First-principles data

compound  system  functional  isotropic hyperfine interaction with the oxygen-17 nucleus [MHz]  ¹⁷O dipolar hyperfine coupling T (A∥ = a_iso + 2T) [MHz]  eQV_zz/h at the ¹⁷O nucleus [MHz]  site spin magnetisation (Voronoi-cell integration) [electrons]
monoclinic hafnium(IV) oxide  complex formed by substitutional titanium on the hafnium site and substitutional tin on the hafnium site, charge +1, spin 1/2, about C1 symmetry, nucleus: O with 3 Hf at 2.03 to 2.15 Å, 2.72 Å from the atom with the most spin  DD-PBE0 on HSE06 geometries  -6.67  -7.37  0.84  0.042